Simulation summary

NdZnAsO(100) in P4/nmm, tetragonal, 4.0 Å film; PBEsol (remark: doubtful: the result may have an error that comes from the set-up or the analysis); max. atomic spin moment m_s 2.891 Bohr magnetons